We ran DFT-PBEsol on Na2UBr6 (Fm-3m) and found that its magnetic moment is 0.22 μB/atom.

We ran SOGGA on Mo3W2Al4 (P-3m1, no. 164) and found that its volume is 15.0 Å³/atom.

When Sb3As5O14 (P-1, no. 2) is calculated with SevenNet-l3i5+D3(BJ) (machine-learned potential), the shear modulus (Hill average) is 31.08 GPa, the Young's modulus (Hill average) is 69.62 GPa, the Poisson's ratio (Hill average) is 0.120, the longitudinal speed of sound in a polycrystal is 3.639 km/s, the transverse speed of sound in a polycrystal is 2.391 km/s and the elastic Debye temperature is 328.4 K.

When C16H20Te2 (P-1, no. 2) is calculated with r²SCAN+D3(BJ), the hole mass (harmonic mean over directions) is 2.856 m_e.

We ran DFT (r2SCAN) on Co7Mn (Fm-3m, no. 225) (under 9 GPa pressure) and found that its magnetic moment is 1.94 μB/atom.

We ran hybrid DFT (HSE06) on AlAgClBr3 (P1, no. 1) and found that its volume is 35.1 Å³/atom.

When Ga2Au4FeMn (P4/mmm, no. 123) is calculated with MACE-MPA-0 (machine-learned potential) (remark: doubtful: it relaxed to a cell whose proportions differ from the given one's by over 8%), the lowest optical phonon at the zone centre (negative if imaginary) is -28.30 cm⁻¹.

We ran DFT-PBEsol on Cu2TiSe2Te (Imm2) (-3% biaxial strain in the (001) plane) (remark: doubtful: the gap is so narrow that the bands may be crossed or inverted) and found that its calculated smallest direct gap is 0.244 eV.

When ordered PbS0.25Te0.75 (R-3m, no. 166) (-1.5% isotropic strain within the (0001) plane) is calculated with GW (G0W0@r²SCAN), the calculated band gap is 0.66 eV.

When AlNaSe2 (P-3m1, no. 164) is calculated with DFT (r2SCAN), the electron effective mass is 0.41 m_e.

When Al2Ni2PtCu (Amm2, no. 38) (-1.6% uniaxial deformation along [001]) is calculated with r²SCAN+rVV10, the density of states within about 0.2 eV of the Fermi level is 0.401 states/eV per atom, the energy relative to the unstrained cell is 1.295 meV/atom and the uniaxial stress, positive in tension is -2.132 GPa.

When FeNb6Sb2 (P-62m, no. 189) is calculated with PET-OMat-S (machine-learned potential), the volume is 18.5 Å³/atom.